First-principles data

calcium bismuth oxide (CaBi2O6) (P-31m, No. 162)
functional: r²SCAN, averaged at 300 K, over all directions
⟨m_h*⟩: 5.02 m_e

Rh2Ge3Te3 (R-3, No. 148)
functional: r²SCAN+rVV10, without spin-orbit coupling, averaged at 300 K, over all directions
⟨m_h*⟩: 0.19 m_e

lanthanum protactinium oxide (La3PaO7) (Cmcm, No. 63)
functional: r²SCAN+rVV10, without spin-orbit coupling, averaged at 300 K, over all directions
⟨m_h*⟩: 3.72 m_e

magnesium beryllium telluride (MgBe3Te4) (Pmn2_1, No. 31)
functional: r²SCAN+rVV10, without spin-orbit coupling, averaged at 300 K, over all directions
⟨m_h*⟩: 0.68 m_e

calcium tin fluoride (CaSnF6) (P-31c, No. 163)
functional: r²SCAN+rVV10, averaged at 300 K
⟨m_h*⟩: 37.30 m_e

magnesium zinc oxide (MgZnO2) (Cmmm, No. 65)
functional: r²SCAN+rVV10, averaged at 300 K
⟨m_h*⟩: 2.78 m_e

Sn3(SO4)2(SeO4)4 (P-3, No. 147)
functional: r²SCAN+rVV10, averaged at 300 K
⟨m_h*⟩: 37.86 m_e

zinc titanium oxide (Zn2TiO4) (R-3, No. 148)
functional: r²SCAN+rVV10, averaged at 300 K
⟨m_h*⟩: 4.11 m_e